First-principles data

We ran LAK on r2SCAN geometries on bulk AlSb (F-43m) in which Be substitutes for 6.25% of the Al (N_Be = 1.1×10²¹ cm⁻³) (regular array of uncharged dopant atoms, r2SCAN+rVV10-optimized cell of the undoped host, spin-orbit effects omitted) (remark: the same calculation in HSE06 missed its lab check) and found that its optical effective mass of the undoped host at the same hole concentration in the rigid-band approximation is 0.446 m_0 and its unscreened plasma energy of the undoped host in the rigid-band approximation at the same hole concentration is 1.82 eV.